{"compound": "Ba2Zn4SnGe3", "space_group": "P-4m2", "method": "r2SCAN meta-GGA", "DOS at EF [per eV per atom]": 0.18}
{"compound": "KNa₆Au₄", "space_group": "P6̄m2", "method": "r2SCAN meta-GGA", "DOS at EF [per eV per atom]": 0.39}
{"compound": "Ca₂HfTaP₄", "space_group": "P2/m", "method": "r2SCAN meta-GGA", "DOS at EF [per eV per atom]": 0.27}
{"compound": "YNbSi", "space_group": "P4/nmm", "method": "r2SCAN meta-GGA", "DOS at EF [per eV per atom]": 0.35}
{"compound": "Ba₃Sr₂Mg₂Au₄", "space_group": "P3̄m1", "method": "r2SCAN+rVV10", "DOS at EF [per eV per atom]": 0.59}
{"compound": "WMo₁₅", "space_group": "Cmmm", "method": "r2SCAN meta-GGA", "DOS at EF [per eV per atom]": 0.53}
{"compound": "Pt₉ZnSb₂", "space_group": "P4/mmm", "method": "r2SCAN meta-GGA", "DOS at EF [per eV per atom]": 0.38}
{"compound": "Ti4ON", "space_group": "I41md", "method": "r2SCAN meta-GGA", "DOS at EF [per eV per atom]": 0.44}
{"compound": "ZrTi₂Pd", "space_group": "P4/mmm", "method": "r2SCAN meta-GGA", "DOS at EF [per eV per atom]": 0.94}
{"compound": "V4GeSiC2", "space_group": "P-6m2", "method": "r2SCAN meta-GGA", "DOS at EF [per eV per atom]": 0.57}
{"compound": "MnPd₁₂In₃", "space_group": "P4/mmm", "method": "r2SCAN meta-GGA", "DOS at EF [per eV per atom]": 0.67}
{"compound": "Ag₃InSn₂", "space_group": "Cmcm", "method": "r2SCAN meta-GGA", "DOS at EF [per eV per atom]": 0.26}
{"compound": "Cs₂CdZnSb₂", "space_group": "Ibam", "method": "r2SCAN+rVV10", "DOS at EF [per eV per atom]": 0.12}
{"compound": "TiNiIr₂", "space_group": "P4/mmm", "method": "r2SCAN meta-GGA", "DOS at EF [per eV per atom]": 0.54}
{"compound": "Y₈SiTe₃Se₃", "space_group": "R3̄m", "method": "r2SCAN+rVV10", "DOS at EF [per eV per atom]": 0.46}
{"compound": "BaAgIn2Sn", "space_group": "Imm2", "method": "r2SCAN meta-GGA", "DOS at EF [per eV per atom]": 0.28}
{"compound": "AgPd₃Te₆", "space_group": "R3", "method": "r2SCAN+rVV10", "DOS at EF [per eV per atom]": 0.49}
{"compound": "Sc₂Rh₃Al", "space_group": "Cmmm", "method": "r2SCAN meta-GGA", "DOS at EF [per eV per atom]": 0.16}
{"compound": "Zr₄AlAs", "space_group": "P4/mcc", "method": "r2SCAN meta-GGA", "DOS at EF [per eV per atom]": 0.53}
{"compound": "ZnAl2", "space_group": "Pnma", "method": "r2SCAN meta-GGA", "DOS at EF [per eV per atom]": 0.34}
{"compound": "Ti₆TaAl₅", "space_group": "Cmmm", "method": "r2SCAN meta-GGA", "DOS at EF [per eV per atom]": 0.79}
{"compound": "BaIrO₃", "space_group": "C2/c", "method": "r2SCAN meta-GGA", "DOS at EF [per eV per atom]": 0.40}
{"compound": "Ir2PdZn9", "space_group": "P4/mmm", "method": "r2SCAN meta-GGA", "DOS at EF [per eV per atom]": 0.34}
{"compound": "BaPdSn3", "space_group": "I4mm", "method": "r2SCAN meta-GGA", "DOS at EF [per eV per atom]": 0.35}